Computed values

According to rev-vdW-DF2, the reaction Ru(cymene)(chd)* → Ru(cyclo[CH2CHCHCHCHCH])(cymene)* + H* on Ru(10-11) (chd: 1,3-cyclohexadiene, cymene: p-cymene) (remark: a lower path, on which other bonds change too, may exist) has a d$_{TS}$(C-H), breaking bond of 1.52 Å, a magnitude of the imaginary vibrational wavenumber at the saddle point, slab kept rigid of 545 cm^-1, a Q$_{ads}$^TS (Bader, net) of -0.03 e and a ZPVE correction to the forward barrier height of -0.12 eV.